DFT results

compound & symmetry & case & functional & remark & result \\
\hline
GaN & - & Si_Ga–Mn_Ga, charge +1, spin 2, about Cs symmetry, nucleus: Mn with 4 N at 1.94 to 2.09 Å, part of the defect and with the most spin & r2SCAN on HSE06 geometries & - & N↑ − N↓ in the atom's Voronoi cell 3.742 electrons \\
F_O in amorphous In-Ga-Zn-O (In:Ga:Zn = 1:3:6) & - & on a fourfold-coordinated O site with Ga (1.87, 1.95 Å) and Zn (1.99, 2.33 Å) neighbors in the defect-free host & DD-PBE0 & a learned potential made the glass; not checked against measurements; one site in one model & Fermi level, counted upwards from the conduction band minimum, at which the ion takes two electrons and parts into a neutral O vacancy and a distant ion (charge +1) -0.04 eV \\
a-InZnO (In:Zn = 5:1) & - & In atom (bonded to 5 O and 1 H; to 6 O without the defect; 1.97 Å from the defect) at an O vacancy holding one H (charge +1; as H on metal; the missing O was bonded to 1 In and 2 Zn; nearest metals Zn at 1.8 Å, Zn at 1.9 Å, In at 2.0 Å, In at 3.2 Å and In at 3.7 Å) & r²SCAN & such values missed their lab check, which had only other elements; a learned potential made the glass & ¹¹⁵In quadrupolar coupling constant C_Q -136 MHz; EFG asymmetry parameter η 0.51 \\
zinc-blende GaAs & F-43m & N on As's site next to S on As's site, charge +1, atom: S with 4 Ga at 2.46 to 2.62 Å, part of the defect & r²SCAN & - & net Bader charge on S in the ground state -0.88 e \\
In-Ga-Zn oxide (amorphous, 2:1:2 metal atomic ratio) & - & Zn atom (bonded to 4 O; 2.49 Å from the defect) at interstitial H (charge +1; as a hydroxyl; nearest metals Zn at 2.4 Å, Zn at 2.5 Å, Zn at 2.5 Å, In at 2.6 Å and In at 3.0 Å) & HSE06 on r2SCAN geometries & such values missed their lab check; a learned potential made the glass; includes a lasting rearrangement of the glass & ⁶⁷Zn quadrupolar coupling constant C_Q -18.7 MHz \\
MoCl5(ads) → MoCl4(ads) + Cl(ads) on Mo(110) at a CO precoverage of 5.3 nm⁻² & - & slab cell with a surface area of 1.12 nm² & harmonic transition-state theory on rev-vdW-DF2 & this method missed its lab check on clean surfaces' barriers; any barrier to entering the layer is left out; may be too fast, as any rise to the separated fragments isn't counted & log₁₀ of the reaction probability per gas-surface collision at 300 °C, without blocking by the layer 0.0 \\
Si(100)-(2×1), with one F on each dimer atom & - & recoil ejection of SiF from the surface, kick 50° from the outward normal at a random open azimuth to the group SiF as a whole, which has 3 Si-Si bonds to the surface and whose Si lies 1.51 Å below the highest atom, 1.18 nm² cell at 0 K, one trajectory after a recoil of 7.925 eV & r2SCAN molecular dynamics & may be off, as the trajectory didn't conserve energy well & increase in potential energy at t = 226.94 fs 6.12 eV; increase in potential energy at t = 282.51 fs 6.13 eV \\
N-decorated V_O near the interface between Al2O3 and Al0.25Ga0.75N(0001) & - & 0.8 Å inside the a-Al2O3 layer, measured from interface 1 with the Ga-face (0001) of Al0.25Ga0.75N & HISS & one site in one model; a nearby site is lower; a lower state of another sort isn't counted; a lower structure may be missing; not checked against measurements & energy required to remove the N atom to a free neutral atom at fixed defect charge +2 2.09 eV; binding energy relative to an isolated N atom (positive if bound) with the Fermi level at the valence band maximum of Al0.25Ga0.75N 2.71 eV; nitrogen binding energy referenced to the isolated atom (Fermi energy at the center of the Al0.25Ga0.75N bandgap, positive if favorable) 4.06 eV \\
TiN(111)/o-Hf0.5Zr0.5O2/TiN(111) capacitor with 5.6 excess O atoms/nm² & - & added Mg atom (bonded to 5 O at 2.01 to 2.20 Å; 3.0 Å into the orthorhombic Hf0.5Zr0.5O2 from the electrode's outer plane that the polarization points towards) at Mg on Hf's site (3.0 Å into the orthorhombic Hf0.5Zr0.5O2 from the electrode's outer plane that the polarization points towards) in a stack & LAK ΔSCF on r2SCAN geometries & atoms' shifts narrowly missed their lab check; one small model of the interface; the oxide has a head-to-head domain wall; the oxide's binding energies are probably too high & Mg 2p XPS peak position in binding energy (E_F = 0, calibrated to one measured peak) 51.95 eV \\
aqueous species Zr(H3SiO4)2(OH)3(H2O)⁻ & - & distorted octahedral, singlet, ligand bound by 2 O, protonated at O ×6; ligand, in any protonation state: silicate & B3LYP-D4/C-PCM with no outer waters & - & O-H bond distance (most positive H) 0.969 Å; ZPE 416.2 kJ mol⁻¹; coordination number of Zr 6 \\
adsorbate-free InAs(110) & - & reaction WF6 → WF5* + F* (dissociative adsorption), in-plane supercell area 1.57 nm² & r2SCAN+rVV10 & this method missed its lab check on barriers & transition-state energy relative to the adsorbed state 0.94 eV; transition-state energy relative to the separated reactants 0.28 eV; reverse barrier 0.46 eV; energetic span of the reaction path (largest rise from any state to a later one) 0.94 eV \\
Be/Si co-substituted wurtzite AlN with cation-site fractions of 25% Be and 25% Si & - & no applied stress, one quasirandom Al24Be12Si12N48 supercell, single-domain homogeneous reversal by way of the h-BN-type structure & LDA & the same calculation in r2SCAN+rVV10 missed its lab check; real films switch at far lower fields & theoretical intrinsic coercivity from the steepest slope of the polarization-reversal path, forward 36.6 MV/cm; ideal coercive field from the steepest point of the switching energy profile, backward 36.2 MV/cm \\
HfO2(-111) (monoclinic, hydroxylated, terminal OH 2.3/nm², bridging OH 2.3/nm²) & - & band of the O-H stretch of hydrogen-bonded OH bonded to two Hf (the lower in wavenumber of 2 such; one mode per cell) at the reacting site after the step O-H* + MoOCl4 → O-MoOCl3* + HCl, 1.3 nm² per periodic cell & r2SCAN+rVV10 & other bonds also changed, which the equation doesn't show; the product may have lower forms & ⟨d⟩ of the stretching bonds 0.980 Å; Cartesian force constant of the bonded pair projected onto the bond axis 39.5 eV/Å²; H-bond length d(H···O) 1.68 Å \\
4H-SiC & P63mc & Al on Si's site next to O on C's site, in its lowest form at each charge & r²SCAN & not checked against measurements & (0/1-) defect level above the top of the valence band 2.53 eV; ∂(ε(0/-1) − E_VBM)/∂P 9 meV/GPa; pressure coefficient of E_C − ε(0/-1) -6 meV/GPa \\
α-Al2O3 & R-3c & Zn on Al's site next to interstitial H, charge +1, spin 1/2, about C1 symmetry, nucleus: Al with 6 O at 1.83 to 2.11 Å, 1.98 Å from the atom with the most spin & r2SCAN on HSE06 geometries & the isotropic part lacks core polarization & ²⁷Al Fermi contact coupling A_iso -11.5 MHz; ²⁷Al dipolar hyperfine coupling b (A_∥ = a_iso + 2b) 0.64 MHz \\
a-InGaO (In:Ga = 1:5) & - & In atom (bonded to 5 O; 3.75 Å from the defect) at an O vacancy (charge +2; the missing O was bonded to 3 Ga; nearest metals Ga at 2.1 Å, Ga at 2.5 Å, Ga at 2.8 Å, Ga at 3.1 Å and Ga at 3.2 Å) & HSE06 on r2SCAN geometries & such values missed their lab check, which had only other elements; a learned potential made the glass & ¹¹⁵In quadrupolar coupling constant C_Q -282 MHz \\